crystal & case & theory & remark & result & experimental value \\
\hline
tetragonal ZnSnSb$_2$(110)/tetragonal CuInTe$_2$(110) heterojunction & - & r²SCAN+rVV10 with dielectric-dependent hybrid r²SCAN band edges & not checked against measurements & E$_v$(film) - E$_v$(substrate) 0.35 eV; E$_c$(film) - E$_c$(substrate) -0.11 eV & - \\
hexagonal WS$_2$(0001)/tetragonal AgGaTe$_2$(103) heterojunction & - & r²SCAN+rVV10 with HSE06 band edges & - & E$_v$(film) - E$_v$(substrate) -0.49 eV; E$_c$(film) - E$_c$(substrate) -0.04 eV & - \\
single-layer WSe$_2$ with an amorphous HfMgO$_3$ overlayer & - & r²SCAN with hybrid band edges & a learned potential made the glass; this method failed its lab check & conduction band offset (barrier for electrons) 2.157 eV; valence band offset (barrier for holes) 2.246 eV & - \\
Mg in place of Al or Ga at the interface of Al0.5Ga0.5As on GaAs(001) & 1.56×10¹⁴ per cm² & HSE06 & - & interface segregation energy with respect to a bulk-like site in GaAs 0.02 eV; interface segregation energy with respect to a bulk-like site in Al$_{0.5}$Ga$_{0.5}$As -0.04 eV; solute energy within Al$_{0.5}$Ga$_{0.5}$As referenced to that within GaAs 0.06 eV & - \\
Ti2Ga on AlGaN2(0001) & - & r²SCAN with HSE06 band edges & this method failed its lab check & electron barrier height 0.38 eV; hole barrier height 3.80 eV & - \\
cubic ZnSe(110) contacted by cubic Au(110) & - & r²SCAN+rVV10 with HSE06 band edges & this method failed a lab check: a barrier's change between two metals on one substrate & electron barrier height 1.17 eV; hole barrier height 1.17 eV & Au on ZnSe: Schottky barrier for electrons 1.36 eV (300 K, vacuum cleaved, photoresponse), Schottky barrier for holes 1.34 eV (interface Fermi level above valence-band maximum) \\
SiGe with an amorphous Al$_{0.6}$B$_{0.4}$O$_{1.5}$ overlayer & - & r²SCAN & a learned potential made the glass; this method failed its lab check & density ρ of the insulating film 2.361 g/cm^3; relative permittivity of the insulating film at optical frequencies 2.344 & - \\
GaN/In$_{0.0625}$Al$_{0.0625}$Ga$_{0.875}$N on GaN(10−10) & - & HSE06+SOC & - & E$_c$(second layer) - E$_c$(first layer) -0.087 eV; calculated E$_g$(first layer) 3.222 eV; calculated E$_g$(second layer) 3.100 eV & - \\
single-layer ZrSe$_3$ contacted by Mg(10-10) & - & r²SCAN+rVV10 & the sheet didn't stay whole & unrelaxed separation energy per unit area 1.347 J/m2; equilibrium interlayer distance d$_{eq}$ 2.236 Å; contact work function 3.759 eV; ΔE$_{vac}$ on adding the sheet 1.234 eV & - \\
Nb2AlC on SiGe(110) & - & r²SCAN with HSE06 band edges & this method failed its lab check & electron barrier height 0.51 eV; hole barrier height 0.52 eV & - \\
P63/mmc Ru(0001) on C2/c Nb2O5(100) & - & r²SCAN+rVV10 & this method failed a lab check: work of separation & separation work 1.89 J/m2 & - \\
P4/mmm NbRu(101) on F-43m AlP(110) & - & r²SCAN+rVV10 & this method failed a lab check: work of separation & separation work 2.80 J/m2 & - \\